S3SeW2 (P2/m, #10); BEEF-vdW; formation energy from the elements: -0.75 eV atom⁻¹
Ag5CaLa4 (P4/mmm, #123), (110) face, 7.8 Å thick film; hybrid DFT (HSE06); work function φ: 2.90 eV
HfPt6Ga (P4/mmm); HISS; V/N: 15.3 Å^3/atom
BPt (P-3m1, #164), (10-10) face, 8.0 Å thick film; r2SCAN+SOC; calculated band gap Eg: 0.00 eV